Simulation summary

compound, space group, system, functional, surface formation energy [J m-2]
tetragonal intermetallic ZrZnGa2, I4/mmm, (001) face, DFT-r2SCAN, 1.22
orthorhombic YF3, Pnma, (010) face, DFT-r2SCAN, 0.65
trigonal Li2HgSn2F12 (lithium mercury tin fluoride), P312, (20-21) face, r²SCAN+rVV10, 0.62
trigonal Hf4TlPbB6 (hafnium thallium lead boride), P3m1, (0001) face, DFT-r2SCAN, 0.33